compound & system & theory & remark & gain in integrated IR intensity per cell, taken as that of one line of matching height [km/mol] \\
\hline
H/Ge(111) at 1 ML coverage (one H atop each surface Ge) & gain peak (mostly the antisymmetric C-H stretch of CH3 bonded to N) in the infrared difference spectrum (after less before, reacting groups only, field normal to the surface, 20 cm-1 line width) of the step Ge-H* + Hf(NMe2)4 → Ge-Hf(NMe2)3* + HNMe2, computational cell 1.2 nm² in area & r²SCAN+rVV10 & not checked against measurements; the product may have lower forms & 110 \\
hydroxylated monoclinic HfO2(-111), with 2.3 terminal OH and 2.3 bridging OH per nm² & gain peak (mostly the Mo-O stretch of O bonded to Mo) in the infrared difference spectrum (after less before, reacting groups only, field normal to the surface, 20 cm-1 line width) of the step O-H* + O-MoO2Cl* → (O)2MoO2* + HCl (earlier: MoO2Cl2 binds at O-H and loses Cl as HCl), 1.3 nm² cell & r²SCAN+rVV10 & not checked against measurements; other bonds also changed, which the equation doesn't show; the product may have lower forms & 150 \\
bare Si(001)-2×1 & gain peak (mostly the symmetric Ge-H stretch of GeH3 bonded to Si) in the infrared difference spectrum (after less before, reacting groups only, field normal to the surface, 20 cm-1 line width) of the step GeH4(g) → GeH3* + H* (at the two atoms of one dimer (bare Si and bare Si)), computational cell 2.4 nm² in area & r²SCAN+rVV10 & not checked against measurements; the product may have lower forms & 20 \\
α-cristobalite SiO$_{2}$(101) with a single-silanol density of 4.9 nm⁻² & gain peak (mostly the O-H stretch of hydrogen-bonded OH bonded to Si; the higher in wavenumber of 2 such) in the infrared difference spectrum (after less before, reacting groups only, field normal to the surface, 20 cm-1 line width) of the step O-H* + SiMe3(OMe) → O-SiMe2(OMe)* + CH4, computational cell 1.6 nm² in area & r²SCAN+rVV10 & not checked against measurements; the product may have lower forms & 200 \\
uncovered (0001) face of ruthenium & gain peak (mostly the umbrella of CH3 bonded to C) in the infrared difference spectrum (after less before, reacting groups only, field normal to the surface, 20 cm-1 line width) of the step SiH3(NiPr2) → SiH3* + NiPr2*, computational cell 1.0 nm² in area & r²SCAN+rVV10 & not checked against measurements; the product may have lower forms & 6.4 \\
a-Si$_{3}$N$_{4}$ with NH$_{2}$ and NH surface densities of 4.3 and 4.3 nm⁻² & gain peak (mostly the antisymmetric N-H stretch of weakly hydrogen-bonded NH2 bonded to Hf and Si) in the infrared difference spectrum (after less before, reacting groups only, field normal to the surface, 20 cm-1 line width) of the step N-H* + HfCl4 → N-HfCl3* + HCl, computational cell 1.2 nm² in area & r²SCAN+rVV10 & not checked against measurements; one small patch, and a learned potential made the glass; the product may have lower forms & 7.3 \\